formula	case	theory	remark	sublimation entropy ΔS_sub at 298 K and 1 bar [J/(mol K)]
sublimation Ga2(C5H4N)2(Me)4(s) → Ga2(C5H4N)2(Me)4(g) (C5H4N has SMILES [c-]1ccccn1)	molecular crystal, space group C2/c, 4 formula units per primitive cell, an ordered model of a disordered crystal	rev-vdW-DF2	this method missed its lab check on differences between like compounds; probably too high, as the crystal has no thermal expansion or disorder	223
the sublimation 1/2 In2(C8H18As)2(Et)4(s) → InAsC12H28(g) (C8H18As has SMILES CC(C)(C)[As-]C(C)(C)C)	molecular crystal, space group P2/c, 2 formula units per primitive cell	rev-vdW-DF2	this method missed its lab check on differences between like compounds; probably too high, as the crystal has no thermal expansion or disorder	260
solid Fe(C6H4N)(C5H5) (C6H4N has SMILES [N-]=C=C1C=CC=C1)	molecular crystal, space group P212121, 4 formula units per primitive cell	rev-vdW-DF2	this method missed its lab check on differences between like compounds; probably too high, as the crystal has no thermal expansion or disorder	201
solid Os(C7H10)(C6H6) (C7H10 has SMILES CC1=CCCC=C1)	molecular crystal, space group P212121, 4 formula units per primitive cell, hypothetical packing copied from the Ru analogue	rev-vdW-DF2	this method missed its lab check on differences between like compounds; probably too high, as the crystal has no thermal expansion or disorder	210
solid Os(C10H22N2)O2 (C10H22N2 has SMILES CC(C)(C)[N-]CC[N-]C(C)(C)C)	molecular crystal, space group Pbcn, 4 formula units per primitive cell	rev-vdW-DF2	this method missed its lab check on differences between like compounds; probably too high, as the crystal has no thermal expansion or disorder	219